First-principles data

According to r²SCAN, CuGaSiY [Cmcm, No. 63] has a ρλ of 19.2 10⁻¹⁶ Ω m², a ρ × λ (best axis) of 16.1 10⁻¹⁶ Ω m², a ρλ along the worst axis of 26.1 10⁻¹⁶ Ω m² and a transport spin polarization (negative if minority spins dominate) of 0.00 %. According to r²SCAN, Al$_2$Mo$_5$Ru$_3$ [P4/mmm, No. 123] has a ρλ of 15.0 10⁻¹⁶ Ω m², a ρ × λ (best axis) of 11.8 10⁻¹⁶ Ω m², a ρλ along the worst axis of 32.7 10⁻¹⁶ Ω m² and a transport spin polarization (negative if minority spins dominate) of 0.00 %. At the r²SCAN level, Fe$_9$Ga$_2$Ge$_3$Te$_8$ [P-6m2, No. 187] shows a ρλ of 32.2 10⁻¹⁶ Ω m², a ρ × λ (best axis) of 21.7 10⁻¹⁶ Ω m² and a transport spin polarization (negative if minority spins dominate) of 62 %. At the r²SCAN level, Al$_6$CoRh [P-6m2, No. 187] shows a ρλ of 23.8 10⁻¹⁶ Ω m², a ρ × λ (best axis) of 23.4 10⁻¹⁶ Ω m², a ρλ along the worst axis of 24.5 10⁻¹⁶ Ω m² and a transport spin polarization (negative if minority spins dominate) of 0.00 %. At the r²SCAN level, PaAs [Fm-3m] shows a ρλ of 25.1 10⁻¹⁶ Ω m², a ρ × λ (best axis) of 25.1 10⁻¹⁶ Ω m², a ρλ along the worst axis of 25.1 10⁻¹⁶ Ω m² and a transport spin polarization (negative if minority spins dominate) of 0.00 %. At the r2SCAN+rVV10 level, ThBiSb [I4/mmm] shows a ρλ of 23.9 10⁻¹⁶ Ω m², a ρ × λ (best axis) of 19.7 10⁻¹⁶ Ω m², a ρλ along the worst axis of 41.8 10⁻¹⁶ Ω m² and a transport spin polarization (negative if minority spins dominate) of 0.00 %. At the r²SCAN level, La$_5$Rh$_3$ [I-4, No. 82] shows a ρλ of 78.3 10⁻¹⁶ Ω m², a ρ × λ (best axis) of 72.2 10⁻¹⁶ Ω m², a ρλ along the worst axis of 94.3 10⁻¹⁶ Ω m² and a transport spin polarization (negative if minority spins dominate) of 0.00 %. At the r²SCAN level, CaY4PtAu9 [I4mm] shows a ρλ of 18.2 10⁻¹⁶ Ω m², a ρ × λ (best axis) of 16.7 10⁻¹⁶ Ω m², a ρλ along the worst axis of 22.2 10⁻¹⁶ Ω m² and a transport spin polarization (negative if minority spins dominate) of 0.00 %. According to r²SCAN, FeMnNi$_6$ [P4/mmm, No. 123] has a ρλ of 10.1 10⁻¹⁶ Ω m², a ρ × λ (best axis) of 10.1 10⁻¹⁶ Ω m², a ρλ along the worst axis of 10.1 10⁻¹⁶ Ω m² and a transport spin polarization (negative if minority spins dominate) of 67 %.